DFT results

In-doped wurtzite CdS (P6₃mc) with In on 1.39% of the Cd sites (2.8×10²⁰ cm⁻³), periodic array of neutral dopants, at the undoped r2SCAN+rVV10 lattice, no spin-orbit coupling; r²SCAN (remark: not checked against measurements); doped-to-undoped band velocity ratio at the Fermi surface, corrected for supercell band folding 0.97; Fermi-surface spectral weight of the unfolded band 92 %; site-projected band weight on In (Fermi surface) 6.0 %; host band weight on the substitution site before doping (at the Fermi surface) 0.7 %
F-43m BAs with [Cd_B] = 1.1×10²¹ cm⁻³ (3.12% of B sites), periodic array of neutral dopants, at the undoped r2SCAN lattice, no spin-orbit coupling; HSE06 on r²SCAN geometries (remark: not checked against measurements; its carriers are neither clearly free nor bound); v/v$_0$ of the valence band, unfolded, at the energy one hole per dopant would reach 0.90; retained spectral weight of the unfolded valence band at the energy corresponding to one hole per dopant 54 %; valence-band weight on Cd at the depth one hole per dopant would empty the band to 10 %; replaced-atom fraction of the undoped host valence band at the level that one hole per dopant would reach 1.4 %
hexagonal SiC (4H, P6₃mc) with 3.0×10²¹ Tl atoms/cm³ occupying 6.25% of the C positions, periodic array of neutral dopants, site beside 4 Si (hexagonal), at the undoped r2SCAN lattice, site symmetry 3m, no spin-orbit coupling; LAK on r²SCAN geometries (remark: not checked against measurements; the structure may be peculiar to so small a cell; another form is close in energy, and other methods may prefer it); v/v$_0$ of the valence band, unfolded, at the energy one hole per dopant would reach 0.73; retained spectral weight of the unfolded valence band at the energy corresponding to one hole per dopant 63 %; valence-band weight on Tl at the depth one hole per dopant would empty the band to 0.3 %; replaced-atom fraction of the undoped host valence band at the level that one hole per dopant would reach 4.6 %
SnO$_2$ (P42/mnm) at a substitutional S doping level of 5.7×10²⁰/cm³ (1.04% of O positions), periodic array of neutral dopants, at the undoped r2SCAN lattice, site symmetry m, no spin-orbit coupling; r²SCAN (remark: not checked against measurements; another form is close in energy, and other methods may prefer it); ratio of doped to pristine conduction band velocity where E$_F$ would lie with one electron per dopant, corrected for the array's zone folding 0.99; Bloch character of the unfolded conduction band at the filling level for one electron per dopant atom 98 %; S character of the conduction band at the Fermi level corresponding to one electron per dopant 0.8 %; projection of the pristine host conduction band onto the atom the dopant replaces, at the Fermi energy assuming one electron per dopant 0.5 %
MgZnO2 (Pmc21) with Ce on 12.5% of the Zn sites (2.6×10²¹ cm⁻³), ordered alloy, periodic array of neutral dopants, at the undoped r2SCAN lattice, no spin-orbit coupling; LAK on r²SCAN geometries (remark: not checked against measurements; the mass is rough, as the band is strongly mixed); doped-to-undoped band velocity ratio at the Fermi surface, corrected for supercell band folding 0.82
Sn-doped GaN (P63mc, 2.78% of N sites substituted, 1.2×10²¹ cm⁻³), periodic array of neutral dopants, at the undoped r2SCAN lattice, no spin-orbit coupling; r²SCAN (remark: not checked against measurements); v/v$_0$ of the valence band, unfolded, at the energy one hole per dopant would reach 0.95; retained spectral weight of the unfolded valence band at the energy corresponding to one hole per dopant 71 %; valence-band weight on Sn at the depth one hole per dopant would empty the band to 0.3 %; replaced-atom fraction of the undoped host valence band at the level that one hole per dopant would reach 2.1 %
Si_Ti-doped TiO$_2$ anatase (I41/amd) at 6.25% Ti-site occupancy (1.8×10^21 cm^-3), periodic array of neutral dopants, at the undoped r2SCAN lattice, no spin-orbit coupling; LAK on r²SCAN geometries (remark: not checked against measurements); ratio of doped to pristine conduction band velocity where E$_F$ would lie with one electron per dopant, corrected for the array's zone folding 0.96; Bloch character of the unfolded conduction band at the filling level for one electron per dopant atom 91 %; Si character of the conduction band at the Fermi level corresponding to one electron per dopant 0.0 %; projection of the pristine host conduction band onto the atom the dopant replaces, at the Fermi energy assuming one electron per dopant 6.0 %
F-43m InAs host with mercury incorporated at 3.12% of the indium lattice positions (5.6×10²⁰ cm⁻³), periodic array of neutral dopants, at the undoped r2SCAN+rVV10 lattice, no spin-orbit coupling; TASK on r²SCAN geometries (remark: not checked against measurements); doped-to-undoped band velocity ratio at the Fermi surface, corrected for supercell band folding 1; Fermi-surface spectral weight of the unfolded band 87 %; site-projected band weight on Hg (Fermi surface) 4.6 %; host band weight on the substitution site before doping (at the Fermi surface) 0.8 %
cubic BN (F-43m) with Se on 6.25% of the N sites (5.3×10²¹ cm⁻³), periodic array of neutral dopants, at the undoped r2SCAN lattice, no spin-orbit coupling; r²SCAN (remark: not checked against measurements); doped-to-undoped band velocity ratio at the Fermi surface, corrected for supercell band folding 0.99; Fermi-surface spectral weight of the unfolded band 85 %; site-projected band weight on Se (Fermi surface) 11 %; host band weight on the substitution site before doping (at the Fermi surface) 2.2 %
InN (P63mc) with C on 2.78% of the In sites (8.9×10²⁰ cm⁻³), periodic array of neutral dopants, at the undoped r2SCAN lattice, site symmetry m, no spin-orbit coupling; r²SCAN (remark: not checked against measurements); doped-to-undoped band velocity ratio at the Fermi surface, corrected for supercell band folding 0.87; Fermi-surface spectral weight of the unfolded band 77 %; site-projected band weight on C (Fermi surface) 2.3 %; host band weight on the substitution site before doping (at the Fermi surface) 1.1 %
F-43m ZnTe host with chlorine incorporated at 1.56% of the tellurium lattice positions (2.8×10²⁰ cm⁻³), periodic array of neutral dopants, at the undoped r2SCAN+rVV10 lattice, no spin-orbit coupling; r²SCAN (remark: not checked against measurements); doped-to-undoped band velocity ratio at the Fermi surface, corrected for supercell band folding 0.98; Fermi-surface spectral weight of the unfolded band 96 %; site-projected band weight on Cl (Fermi surface) 1.1 %; host band weight on the substitution site before doping (at the Fermi surface) 0.7 %
F-43m GaP host with sulfur incorporated at 3.12% of the phosphorus lattice positions (7.7×10²⁰ cm⁻³), periodic array of neutral dopants, at the undoped r2SCAN lattice, no spin-orbit coupling; LAK on r²SCAN geometries (remark: not checked against measurements); doped-to-undoped band velocity ratio at the Fermi surface, corrected for supercell band folding 0.98; Fermi-surface spectral weight of the unfolded band 82 %; site-projected band weight on S (Fermi surface) 3.7 %; host band weight on the substitution site before doping (at the Fermi surface) 1.2 %